First-principles data

monoclinic Nb3VO10 (Pm, #6)
functional: r2SCAN0
calculated band gap: 4.11 eV

rhombohedral PbHg3ZnS5 (R3m, #160)
functional: r2SCAN
crystallographic density Dx: 6.558 g/cc
average nearest-neighbor distance ⟨dNN⟩: 2.519 Å
lattice parameter along the a axis: 4.114 Å
lattice constant c: 53.61 Å
average of the 4 shortest interatomic distances from the Pb site: 2.835 Å